| crystal | symmetry | case | functional | result |
|---|---|---|---|---|
| AsNS2Cl6 | Immm | on the lattice of SbNS2Cl6 | rev-vdW-DF2 | mean electron effective mass 0.60 electron masses |
| TaMnCu6 | P4/mmm, tetragonal | - | rVV10 | density of states within about 0.2 eV of the Fermi level 0.537 states/eV per atom; spin polarisation near the Fermi level -11.33 %; largest spin moment on one atom 3.388 μB; orbital moment of the most magnetic element 0.004 μB |